Computed values

HISS gives Cl on O's site in amorphous InGaZnO4 of low density (5.24 g/cm³) (at an O site originally bonded to Zn at 1.99 Å, Zn at 2.00 Å, In at 2.05 Å, In at 2.16 Å) (remark: a learned potential made the glass; not checked against measurements; one site in one model; includes a lasting rearrangement of the glass) an O vacancy filling energy relative to ½Cl2 (q = 0 empty, q = +1 filled, EF at the CBM, negative if exothermic) of -1.87 eV and an O vacancy filling energy relative to ½Cl2 (q = +2 empty, q = +1 filled, EF at the CBM, negative if exothermic) of -3.20 eV.